Calculated properties

monoclinic zirconium dioxide, Nb–F defect pair (Nb_Zr–F_i), charge -2, spin 1, about C1 symmetry, nucleus: Zr with 7 O at 2.08 to 2.25 Å, 3.51 Å from the atom with the most spin; PBEsol on HSE06 geometries (remark: not checked against measurements); CQ(⁹¹Zr): -17.6 MHz